GGA-PBE run on HfZrSi2 (Pmc21), (010) surface, 15.7 Å film finished: E_vac − EF = 3.98 eV
PET-MAD-S 1.6 (machine-learned potential) run on Si7Ge (P-43m) finished: average volume per atom = 20.5 A^3/atom
WC run on AuCu3O2 (R-3m), (0001) surface, 5.8 Å film finished: valence band maximum below the vacuum level = 5.77 eV
CHGNet 0.3.0 (machine-learned potential) run on Al6As2PSb3 (010) (Cm, No. 8), 6.2 Å thick film finished: surface formation energy = 0.37 J m-2
PBE0@PBE run on CsLaNF (11-20) (R3m, No. 160), 3.9 Å thick film finished: calculated direct gap Eg,dir = 2.512 eV
r²SCAN run on ordered Ge1.5Si1.5N4 (P-6, No. 174), indium replacing silicon (In_Si), on 1 of 6 sublattice sites (remark: doubtful) finished: net magnetic moment of the simulation cell (spin only) = 1 μB
PBEsol+D3(BJ) run on ordered Hg0.25Zn0.75S (010) (Cm, No. 8), 5.8 Å thick film finished: valence band maximum below the vacuum level = 6.11 eV
GGA-PBEsol run on ZrMoN2 (P-6m2, No. 187), neutral nitrogen-site vacancy (V_N), supercell size: 36 atoms finished: mean radial displacement of the defect's first coordination shell (positive outward) = 0.007 Å, maximum atomic displacement in the host lattice = 0.070 Å
SevenNet-0 (machine-learned potential) run on HfPdSi (001) (Pnma, No. 62), 11.3 Å thick film finished: surface formation energy = 1.92 J m-2
PBE+D3(BJ) run on ordered InTe0.5Se0.5 (R3m, No. 160), 2D sheet, N = 2 layers finished: cleaving energy = 0.32 J m-2
PBE+D3(BJ) run on PbZnSe2 (R3m, No. 160) finished: mh* (harmonic average over directions) = 0.394 m_0
GGA-PBEsol run on Y2NP (R-3m, No. 166), barium replacing yttrium (Ba_Y), on 1 of 14 sublattice sites finished: ΔE_sub = 3.42 eV
GGA-PBE run on L10 FePd (110) (P4/mmm, No. 123), 3.8 Å thick film finished: magnetic moment = 1.75 Bohr magnetons per atom
GGA-PBE run on AgLiCl2 (R-3m), (10-10) surface, 8.6 Å film finished: electron affinity (EA) = 3.94 eV
GGA-PBEsol run on B2 SiRu (110), 10.3 Å thick film finished: E_vac − EF = 5.01 eV
r²SCAN run on Ti2Mo2CN (I-4m2, No. 119) finished: average DOS within approximately ±0.4 eV of the Fermi level = 0.670 states/eV per atom
r²SCAN run on Mg2Zn2S3Se (P3m1, No. 156), antimony replacing sulfur (Sb_S) (next to 1 Mg and 3 Zn), with 16.7% antimony and +1.6% equibiaxial strain parallel to (0001) in the ordered crystal's frame (remark: doubtful) finished: net magnetic moment of the simulation cell (spin only) = 0.306 μB, maximum local spin moment = 0.127 μB
PW91 run on CoCuSi4 (R-3m, No. 166), nickel replacing cobalt (Ni_Co), on 1 of 4 sublattice sites finished: average DOS within approximately ±0.4 eV of the Fermi level = 0.296 states/eV per atom
PBE+D3(BJ) run on rhombohedral WS2, 2D sheet, N = 3 layers finished: cleaving energy = 0.58 J m-2
GGA-PBE run on Ge2Sb2Se2Te3 (Cm, No. 8) finished: average bond length from Te to its 5 closest atoms = 3.070 Å
AM05 run on LaYAl2O6 (R32, No. 155), barium replacing lanthanum (Ba_La), on 1 of 4 sublattice sites (remark: doubtful: a missing or small moment may come from starting with too little spin, or none) finished: net magnetic moment of the simulation cell (spin only) = 0.000 μB, maximum local spin moment = 0.000 μB
LAK run on Sr2Pd4As2SbP (P4mm, No. 99), neutral strontium-site vacancy (V_Sr) (17-fold site), relative to the pure elements, supercell of 30 atoms (remark: doubtful: it includes the strain energy of another functional's geometry) finished: formation enthalpy = 3.04 eV
GGA-PBEsol run on PtPdSi2 (P21/m), As substituting for Si (site 1 of 2), under -3% of biaxial strain in the (010) plane (on the ordered crystal's own axes), 1 in 16 finished: average DOS within approximately ±0.4 eV of the Fermi level = 0.249 states/eV per atom
PET-OMAD-S (machine-learned potential) run on HfZrTiN3 (Imm2, No. 44), neutral titanium-on-hafnium antisite defect (Ti_Hf), relative to the pure elements, supercell of 30 atoms finished: formation enthalpy = 0.14 eV